Relaxed structures from a DFT study of interstitial Zn at the Al core of the 90° Shockley partial in AlAs (F-43m)

They can include metastable forms and reference structures, such as a clean host or a free molecule. Learned potentials proposed many of the starting structures, and made any amorphous part.

The defect in the dipole's cell (Al288As288Zn, charge -2), relaxed in r2SCAN:
577
Lattice="19.6482 -19.728 0.0167 22.0094 19.728 -0.0284 0 0 16.0645" pbc="T T T"
As 20.436 -16.856 0.028
Al 22.732 -16.028 0.026
As 15.682 -13.567 0.028
As 22.629 -13.568 0.016
Al 18.002 -12.736 0.025
As 10.989 -10.289 0.033
As 17.973 -10.269 0.017
Al 13.323 -9.446 0.011
Al 20.294 -9.448 0.011
As 20.33 -6.984 0.008
Al 29.483 -6.269 0.014
Al 8.595 -6.158 0.028
Al 15.702 -6.157 0.008
Al 22.651 -6.157 0.001
As 29.51 -3.85 0.004
As 8.48 -3.699 0.03
Al 3.809 -2.866 0.024
Al 18.21 -2.862 0
As 38.183 -0.416 0.013
Al 1.108 0.415 0.032
As 35.468 2.829 0.032
As 21.215 2.881 -0.008
Al 23.55 3.706 -0.01
Al 37.783 3.691 0.013
Al 16.737 3.807 -0.004
As 30.666 6.079 0.032
As 16.771 6.241 0.003
As 23.646 6.168 -0.003
Al 32.997 6.947 0.019
Al 19.068 7.034 -0.002
Al 25.98 6.971 0.003
As 25.999 9.438 0.003
As 19.069 9.482 0.005
Al 14.45 10.252 0.02
Al 21.371 10.298 -0.001
Al 28.326 10.258 0.016
As 28.285 12.725 0.004
As 21.319 12.754 0
Al 16.686 13.557 0.019
Al 23.627 13.571 -0.002
As 23.509 16.028 -0.008
Al 18.842 16.859 0.008
As 36.222 -3.722 0.053
Al 31.763 -2.951 0.114
As 31.457 -0.584 0.105
As 3.448 -0.417 0.085
Al 7.93 0.42 0.051
Al 35.804 0.352 0.114
Al 30.673 3.577 0.071
As 14.41 12.694 0.056
Al 14.134 0.782 0.3
Al 11.686 0.638 1.359
As 12.198 -3.704 1.907
Al 14.621 -2.781 1.908
Al 24.392 0.412 1.924
As 10.976 2.952 1.922
As 16.981 -16.849 2.039
Al 19.286 -16.019 2.037
As 19.176 -13.558 2.029
As 26.069 -13.524 1.998
Al 14.48 -12.773 2.037
Al 21.484 -12.738 2.024
As 14.476 -10.29 2.027
As 21.445 -10.278 2.017
As 28.338 -10.275 1.995
Al 23.75 -9.451 2.014
Al 30.654 -9.508 2.007
Al 9.814 -9.441 2.042
Al 16.807 -9.447 2.028
As 30.639 -7.082 2.005
As 9.805 -6.958 2.035
As 16.845 -6.977 2.029
As 23.772 -6.996 2.01
Al 12.157 -6.16 1.995
Al 19.182 -6.154 2.015
Al 26.082 -6.189 2.003
As 5.022 -3.676 2.042
As 19.322 -3.69 2.02
As 26.172 -3.734 1.998
Al 21.666 -2.856 2.001
Al 28.479 -2.927 2
As 28.83 -0.486 2.019
As 22.03 -0.408 1.988
Al 17.596 0.441 2.034
Al 39.332 0.42 2.001
As 4.232 2.869 2.014
As 17.792 2.899 2.005
As 24.711 2.866 1.988
Al 27.091 3.644 1.985
Al 20.096 3.724 2.003
Al 6.492 3.758 1.978
Al 13.234 3.837 1.99
As 27.149 6.122 2.003
As 34.159 6.068 2.022
As 20.189 6.183 2.006
As 13.298 6.265 2.009
Al 29.498 6.923 2.041
Al 8.718 7.015 1.961
Al 15.609 7.017 2.012
Al 22.501 7.006 2.005
As 29.505 9.413 2.024
As 15.609 9.458 2.022
As 22.523 9.467 2.008
Al 17.904 10.284 2.012
Al 24.842 10.287 2.009
As 17.855 12.733 2.014
As 24.805 12.752 2.009
Al 20.147 13.564 2.008
Al 27.125 13.586 2.014
As 20.03 16.017 2
Al 22.317 16.851 1.999
As 22.009 19.306 2.002
Al 32.908 -6.205 2.078
As 32.861 -3.764 2.144
Al 7.344 -2.801 2.075
Al 35.099 -2.805 2.062
As 15.332 -0.392 2.092
As 34.577 -0.43 2.064
Al 4.65 0.422 2.069
As 31.81 2.732 2.119
Al 34.22 3.559 2.05
As 7.032 -0.347 2.186
Al 31.25 0.297 2.299
As 11.829 -0.418 3.648
Al 11.184 -2.794 3.941
Al 27.68 0.398 3.924
Al 35.908 0.381 3.89
As 20.447 -16.851 4.044
Al 22.746 -16.025 4.042
As 15.693 -13.562 4.04
As 22.633 -13.567 4.031
Al 18.011 -12.734 4.037
Al 24.93 -12.74 4.022
As 10.99 -10.293 4.046
As 17.98 -10.272 4.031
As 24.883 -10.29 4.018
Al 27.188 -9.492 4.006
Al 13.319 -9.43 4.034
Al 20.299 -9.449 4.025
As 27.18 -7.056 4.009
As 20.332 -6.988 4.02
As 13.341 -6.949 4.022
Al 29.497 -6.33 4.011
Al 22.648 -6.16 4.015
Al 15.682 -6.103 4.026
Al 8.675 -6.024 4.044
As 29.491 -3.92 3.987
As 22.773 -3.702 4.012
As 36.269 -3.734 4.026
As 15.756 -3.628 3.993
Al 3.787 -2.875 4.041
Al 25.094 -2.882 4.002
Al 18.153 -2.846 4.012
As 3.455 -0.421 4.034
As 25.375 -0.427 3.992
As 38.261 -0.415 4.021
Al 1.132 0.421 4.022
Al 14.109 0.407 4.042
Al 20.928 0.426 4.024
As 28.223 2.824 4.029
As 35.497 2.843 4.041
As 14.334 2.88 3.962
As 21.221 2.882 4.008
As 7.575 3.009 4.007
Al 16.634 3.705 4.003
Al 23.555 3.707 3.995
Al 37.805 3.702 4.017
Al 9.872 3.792 3.961
As 9.864 6.236 3.964
As 16.727 6.164 4.014
As 23.656 6.174 4.007
Al 32.996 6.94 4.027
Al 12.158 7.038 4.014
Al 19.031 6.989 4.011
Al 25.99 6.99 4.004
As 19.05 9.446 4.014
As 12.15 9.469 4.015
As 26.022 9.466 4.013
Al 14.457 10.255 4.027
Al 21.354 10.277 4.016
Al 28.354 10.305 4.021
As 14.429 12.692 4.043
As 21.309 12.735 4.015
As 28.352 12.796 4.017
Al 16.707 13.548 4.023
Al 23.615 13.559 4.015
As 23.494 16.016 4.01
Al 18.882 16.858 4.013
As 8.699 -3.504 4.051
As 18.59 -0.406 4.083
Al 30.653 3.57 4.108
As 30.658 6.071 4.071
Al 31.713 -3.036 4.192
Al 8.061 0.607 4.275
As 31.252 -0.624 4.717
Al 10.394 0.589 5.364
As 28.932 -0.614 5.761
As 34.906 -0.456 5.948
As 10.994 2.927 5.936
As 19.175 -13.558 6.048
As 26.068 -13.525 6.043
Al 14.519 -12.735 6.047
Al 21.485 -12.738 6.041
As 14.496 -10.265 6.038
As 21.445 -10.278 6.035
As 28.34 -10.274 6.017
Al 23.751 -9.452 6.024
Al 30.648 -9.489 6.04
Al 9.83 -9.413 6.048
Al 16.821 -9.432 6.034
As 30.643 -7.056 6.041
As 16.855 -6.966 6.022
As 23.772 -6.998 6.024
As 9.837 -6.917 6.048
Al 19.19 -6.152 6.026
Al 26.086 -6.205 6.018
Al 12.185 -6.069 6.03
As 26.167 -3.755 6.013
As 5.003 -3.705 6.039
As 19.316 -3.693 6.012
As 12.245 -3.578 6.032
Al 28.485 -3.025 5.982
Al 21.658 -2.861 6.016
Al 35.144 -2.919 6.033
Al 7.315 -2.815 6.042
As 22.021 -0.414 6.031
Al 24.335 0.442 6.004
Al 39.379 0.43 6.013
As 4.225 2.875 6.04
As 17.751 2.876 6.016
As 24.686 2.89 6.015
Al 13.275 3.736 5.982
Al 20.069 3.703 6.011
Al 27.047 3.703 6.002
Al 6.497 3.753 6.04
As 13.296 6.188 6
As 20.175 6.167 6.019
As 27.138 6.168 6.024
As 34.205 6.151 6.038
Al 8.72 7.01 5.984
Al 15.596 6.993 6.02
Al 22.491 6.992 6.015
Al 29.487 6.967 6.047
As 15.603 9.441 6.031
As 22.516 9.454 6.022
As 29.512 9.452 6.035
Al 17.904 10.261 6.023
Al 24.836 10.273 6.021
As 17.865 12.709 6.019
As 24.796 12.736 6.021
Al 20.153 13.557 6.026
Al 27.115 13.566 6.019
As 20.044 16.014 6.02
Al 22.331 16.854 6.024
As 22.066 19.316 6.027
As 16.981 -16.847 6.059
Al 19.29 -16.02 6.056
Al 32.945 -6.275 6.083
As 32.919 -3.843 6.138
Al 14.661 -2.792 6.052
As 6.764 -0.411 6.109
Al 4.488 0.413 6.079
Al 17.381 0.427 6.068
As 31.971 2.813 6.144
Al 34.307 3.681 6.051
As 14.995 -0.343 6.19
Al 32.661 0.429 6.413
As 10.24 -0.405 7.679
Al 10.836 -2.789 7.943
As 25.551 -0.414 7.936
Al 27.941 0.416 7.861
Al 35.978 0.388 7.944
Al 24.928 -12.699 8.038
As 17.976 -10.26 8.049
As 24.898 -10.249 8.034
Al 27.209 -9.452 8.024
Al 13.324 -9.432 8.043
Al 20.298 -9.443 8.043
As 13.363 -6.956 8.019
As 20.332 -6.979 8.039
As 27.227 -7 8.028
Al 22.653 -6.154 8.031
Al 29.539 -6.21 8.041
Al 15.71 -6.14 8.038
As 29.608 -3.75 8.029
As 36.278 -3.786 8.033
As 15.839 -3.682 8.029
As 22.782 -3.691 8.024
Al 18.2 -2.863 8.032
Al 25.111 -2.86 8.008
As 18.578 -0.418 8.026
As 38.292 -0.43 8.025
Al 20.896 0.432 8.016
As 7.637 2.874 8.02
As 21.201 2.885 8.025
As 28.254 2.859 7.985
As 14.412 3.02 8.014
Al 23.536 3.716 8.021
Al 37.811 3.702 8.044
Al 9.894 3.758 7.954
Al 16.695 3.771 8.027
As 9.861 6.203 7.983
As 16.756 6.214 8.031
As 23.64 6.176 8.03
Al 12.163 6.99 8.008
Al 19.054 7.016 8.03
Al 25.974 6.986 8.035
Al 32.997 6.964 8.042
As 12.155 9.426 8.015
As 19.062 9.468 8.036
As 26 9.451 8.037
Al 14.456 10.228 8.046
Al 21.366 10.286 8.033
Al 28.33 10.273 8.044
As 21.319 12.744 8.036
As 28.297 12.741 8.035
Al 16.717 13.499 8.03
Al 23.627 13.564 8.034
As 23.514 16.022 8.033
Al 18.886 16.834 8.031
As 20.449 -16.851 8.067
Al 22.743 -16.021 8.062
As 15.689 -13.562 8.06
As 22.639 -13.558 8.05
Al 18.009 -12.728 8.056
As 10.99 -10.27 8.063
Al 8.608 -6.129 8.059
As 8.515 -3.671 8.061
Al 3.814 -2.869 8.062
As 3.469 -0.419 8.131
Al 1.139 0.421 8.089
Al 7.946 0.399 8.076
As 35.491 2.83 8.062
Al 30.657 3.625 8.091
As 30.659 6.113 8.057
As 14.428 12.668 8.08
Al 31.932 -3.02 8.206
Al 13.988 0.62 8.29
As 32.5 -0.616 8.701
Al 11.667 0.596 9.405
As 34.763 -0.609 9.832
As 12.258 -3.579 9.893
As 28.823 -0.473 9.913
As 26.07 -13.529 10.029
As 21.449 -10.273 10.048
As 28.336 -10.282 10.027
Al 30.649 -9.519 10.033
Al 23.756 -9.444 10.044
As 30.637 -7.091 10.035
As 23.782 -6.988 10.038
Al 19.184 -6.152 10.048
Al 26.094 -6.179 10.031
Al 12.19 -6.065 9.996
As 26.19 -3.719 10.016
Al 21.663 -2.854 10.031
Al 28.503 -2.931 10.025
Al 14.702 -2.811 10.03
As 22.032 -0.405 10.01
Al 24.387 0.427 9.96
Al 39.333 0.429 10.049
As 4.237 2.868 10.05
As 10.979 2.925 9.959
As 17.776 2.884 10.037
As 24.707 2.879 10.016
Al 20.081 3.717 10.041
Al 27.081 3.67 10.024
Al 6.5 3.751 10.007
Al 13.241 3.803 9.999
As 27.15 6.144 10.035
As 34.154 6.077 10.044
As 13.3 6.237 10.033
As 20.181 6.178 10.042
Al 8.719 7.007 9.99
Al 15.607 7.001 10.04
Al 22.495 7.002 10.043
As 22.52 9.465 10.046
Al 17.904 10.269 10.048
Al 24.841 10.286 10.047
As 24.806 12.751 10.047
Al 20.149 13.554 10.046
Al 27.128 13.586 10.048
As 20.032 16.01 10.046
Al 22.32 16.849 10.039
As 22.006 19.305 10.048
As 16.99 -16.845 10.074
Al 19.297 -16.014 10.073
As 19.178 -13.554 10.061
Al 14.482 -12.77 10.065
Al 21.487 -12.733 10.056
As 14.478 -10.287 10.053
Al 9.831 -9.406 10.075
Al 16.808 -9.439 10.059
As 16.845 -6.965 10.064
As 9.839 -6.91 10.065
Al 32.931 -6.312 10.129
As 5.028 -3.676 10.077
As 19.318 -3.688 10.052
Al 35.146 -3.039 10.057
Al 7.353 -2.799 10.104
As 15.282 -0.415 10.103
Al 4.66 0.422 10.114
Al 17.555 0.421 10.066
As 31.769 2.783 10.142
Al 34.203 3.575 10.059
Al 29.495 6.958 10.071
As 15.609 9.442 10.055
As 29.516 9.446 10.052
As 17.857 12.72 10.056
As 32.893 -3.886 10.24
As 7.041 -0.347 10.222
Al 31.07 0.402 10.385
As 11.819 -0.404 11.73
Al 27.728 0.389 11.912
As 24.881 -10.29 12.049
Al 27.185 -9.493 12.037
As 27.177 -7.055 12.039
As 13.342 -6.932 12.026
Al 29.493 -6.331 12.042
Al 22.649 -6.159 12.044
As 29.488 -3.918 12.015
As 22.778 -3.7 12.034
Al 25.101 -2.876 12.025
Al 11.189 -2.781 11.958
As 25.409 -0.422 12.001
As 38.12 -0.421 11.992
Al 35.733 0.404 12.002
As 28.229 2.824 12.047
As 14.336 2.881 11.993
As 21.226 2.884 12.041
As 7.576 3.006 12.041
Al 16.635 3.707 12.037
Al 23.561 3.705 12.036
Al 37.795 3.69 12.043
Al 9.877 3.778 11.989
As 9.864 6.223 11.993
As 16.726 6.165 12.049
As 23.66 6.173 12.042
Al 12.156 7.028 12.032
Al 19.03 6.993 12.049
Al 25.994 6.987 12.048
As 12.147 9.458 12.04
As 26.026 9.463 12.049
As 28.356 12.797 12.049
Al 18.861 16.854 12.045
As 20.448 -16.852 12.08
Al 22.747 -16.025 12.075
As 15.681 -13.572 12.07
As 22.631 -13.568 12.063
Al 18.003 -12.741 12.067
Al 24.928 -12.741 12.051
As 10.993 -10.283 12.075
As 17.976 -10.276 12.06
Al 20.296 -9.451 12.056
Al 13.321 -9.418 12.053
As 20.332 -6.989 12.051
Al 15.688 -6.101 12.072
Al 8.68 -6.021 12.077
As 36.257 -3.753 12.107
As 15.773 -3.626 12.103
As 8.705 -3.502 12.081
Al 3.785 -2.876 12.074
Al 18.168 -2.844 12.059
As 3.447 -0.422 12.073
As 18.609 -0.405 12.098
Al 1.118 0.419 12.07
Al 14.115 0.41 12.076
Al 20.947 0.426 12.055
As 35.457 2.854 12.054
Al 30.639 3.624 12.149
As 30.652 6.109 12.097
Al 32.997 6.951 12.059
As 19.047 9.451 12.057
Al 14.46 10.223 12.07
Al 21.353 10.279 12.053
Al 28.357 10.307 12.058
As 14.435 12.652 12.109
As 21.305 12.738 12.057
Al 16.705 13.523 12.072
Al 23.613 13.559 12.051
As 23.49 16.017 12.05
Al 31.71 -3.031 12.225
Al 8.058 0.606 12.315
As 31.211 -0.618 12.623
Al 10.379 0.591 13.425
As 28.902 -0.633 13.782
As 28.333 -10.281 14.046
Al 26.071 -6.211 14.048
Al 12.168 -6.128 14.048
As 26.143 -3.761 14.038
As 12.209 -3.654 14.03
As 19.333 -3.694 14.049
Al 28.464 -3.047 14.024
Al 21.676 -2.861 14.049
Al 39.254 0.412 14.042
As 10.992 2.929 13.98
As 17.774 2.901 14.048
As 24.7 2.877 14.048
Al 20.09 3.716 14.046
Al 13.265 3.758 13.991
As 13.293 6.205 14.028
Al 8.717 7.007 14.009
Al 22.5 6.995 14.05
As 21.981 19.319 14.043
As 16.957 -16.854 14.086
Al 19.273 -16.03 14.084
As 19.164 -13.567 14.078
As 26.064 -13.526 14.073
Al 14.516 -12.732 14.08
Al 21.476 -12.746 14.072
As 14.493 -10.261 14.061
As 21.436 -10.285 14.066
Al 23.743 -9.459 14.055
Al 30.642 -9.498 14.065
Al 9.822 -9.433 14.087
Al 16.821 -9.438 14.067
As 30.623 -7.07 14.073
As 16.858 -6.975 14.059
As 23.76 -7.005 14.053
As 9.819 -6.944 14.082
Al 32.919 -6.272 14.12
Al 19.192 -6.153 14.061
As 5.001 -3.708 14.07
Al 35.081 -2.913 14.102
Al 7.312 -2.82 14.07
As 34.818 -0.455 14.058
As 6.764 -0.415 14.149
As 22.056 -0.416 14.056
Al 4.488 0.411 14.113
Al 24.385 0.423 14.05
Al 17.446 0.456 14.085
As 31.956 2.84 14.137
As 4.223 2.873 14.072
Al 27.066 3.668 14.054
Al 34.28 3.687 14.096
Al 6.492 3.756 14.068
As 27.145 6.141 14.06
As 20.185 6.177 14.052
As 34.204 6.156 14.067
Al 15.599 6.996 14.057
Al 29.487 6.956 14.098
As 15.605 9.441 14.079
As 29.506 9.439 14.072
As 22.521 9.457 14.056
Al 17.899 10.276 14.066
Al 24.84 10.272 14.056
As 17.852 12.728 14.082
As 24.797 12.735 14.054
Al 20.141 13.571 14.062
Al 27.115 13.563 14.051
As 20.018 16.031 14.062
Al 22.309 16.862 14.056
As 32.865 -3.847 14.184
Al 14.615 -2.761 14.163
As 15.063 -0.283 14.22
Al 32.546 0.431 14.353
As 10.23 -0.426 15.731
Al 28.061 0.341 15.947
Al 10.808 -2.871 15.982
Al 25.113 -2.854 16.049
As 25.593 -0.424 15.993
Al 20.922 0.425 16.043
As 28.279 2.811 16.03
As 14.426 3.149 16.046
Al 9.887 3.777 15.983
As 9.858 6.218 16.015
Al 12.162 7.002 16.041
As 12.152 9.437 16.047
Al 24.916 -12.711 16.069
As 24.879 -10.268 16.066
Al 27.188 -9.48 16.055
As 13.351 -6.976 16.055
As 27.18 -7.042 16.06
As 15.859 -3.704 16.062
As 22.785 -3.695 16.06
Zn 13.005 -1.418 16.053
As 18.603 -0.417 16.054
As 7.631 2.89 16.053
